{"compound": "zincblende Ge₀.₅Si₀.₅", "system": "Na(Si), ordered model, charge q = 0, spin moment 1 μB", "method": "HSE", "remark": "rough, as its spin state depends on the k-points", "shortest Na–Ge distance among the neighbors of Na and of its initial site [Å]": 2.67, "interatomic distance from Na to each of its 2nd to 4th nearest Ge among the neighbours of Na and of its original site [Å]": 2.75}